First-principles data

| formula | symmetry | method | vibrational free energy F_vib at T = 50 K [meV/atom] | vibrational free energy F_vib at T = 100 K [meV/atom] | vibrational free energy F_vib at T = 200 K [meV/atom] | vibrational free energy F_vib at T = 298 K [meV/atom] | vibrational free energy F_vib at T = 600 K [meV/atom] | vibrational free energy F_vib at T = 1000 K [meV/atom] |
|---|---|---|---|---|---|---|---|---|
| Ga3LaSrO7 | Cmm2, #35 | DFT (r2SCAN) | 62 | 60 | 49 | 29 | -67 | -250 |
| Lu2MgS4 | Fd-3m | DFT (r2SCAN) | 37 | 34 | 17 | -9 | -133 | -355 |
| Ca2ZnMoO6 | P21/c | DFT (r2SCAN) | 62 | 60 | 51 | 34 | -56 | -230 |
| tetradymite-type Bi2Te2Se | R-3m, #166 | r²SCAN+rVV10 | 15 | 6 | -27 | -72 | -254 | -556 |
| Ti2GeSi | P21/m | DFT (r2SCAN) | 47 | 46 | 35 | 15 | -87 | -279 |
| Zn4TeSe2S | I-42m, #121 | DFT (r2SCAN) | 29 | 24 | 4 | -28 | -169 | -414 |
| V5Sb4 | I4/m, #87 | DFT (r2SCAN) | 31 | 28 | 10 | -20 | -152 | -386 |
| Ag2CaBaP2 | P-3m1, #164 | DFT (r2SCAN) | 26 | 20 | -3 | -37 | -187 | -444 |